Computed values

Formula; Case; Method; Remark; Result
loss of one I atom from adsorbed SiF₂I₂ to the surface, forming SiF₂I* and I*, on Si-terminated CoSi₂(111); -; RPBE//rev-vdW-DF2; the reactant is unbound in this method, so this means little; activation energy from the adsorbed reactant 0.67 eV
the reaction CH3CC* → CH2CC* + H* on Mo/N-terminated β-Mo2N(001); -; optB88-vdW//rev-vdW-DF2; the same calculation in rev-vdW-DF2 missed its lab check; activation energy from the adsorbed reactant 0.44 eV
bond scission of adsorbed SiH₂CH₃ that gives CH₃* and SiH₂* on Si-terminated C54-type TiSi₂(111); -; rev-vdW-DF2; this method missed its lab check; activation energy from the adsorbed reactant 0.85 eV
the reaction RuO2* → RuO* + O* on Ru(0001); -; rev-vdW-DF2; this method missed its lab check; "activation energy from the adsorbed reactant 0.20 eV; transition-state level on the energy profile, with the gas-phase reactant as zero -4.83 eV"
MoO₂(CH₃)Br* → MoO₂Br* + CH₃* on Mo(321); -; rev-vdW-DF2; "this method missed its lab check; further bonds break past the saddle"; activation energy from the adsorbed reactant 0.39 eV
the reaction cyclo[CCCHCHCH]* → CCHCHCHC* on Ru/Si-terminated CsCl-type RuSi(110); -; RPBE//rev-vdW-DF2; -; activation energy from the adsorbed reactant 0.95 eV
N(CH₃)₂ ligand loss from adsorbed Al(N(CH₃)₂)(acac) giving surface-bound Al(acac) and N(CH₃)₂ species on IrAl(110) (Al/Ir-terminated); acac: acetylacetonate; optB88-vdW//rev-vdW-DF2; the same calculation in rev-vdW-DF2 missed its lab check; activation energy from the adsorbed reactant 1.24 eV
reaction Si2H6* → 2 SiH3* on Ni-terminated δ-Ni2Si(100) (axes b < a < c); -; r2SCAN+rVV10//rev-vdW-DF2; "the same calculation in rev-vdW-DF2 missed its lab check; an earlier saddle may be higher; it probably has a faster way to split"; "activation energy from the adsorbed reactant 0.95 eV; transition-state level on the energy profile, with the gas-phase reactant as zero -2.49 eV"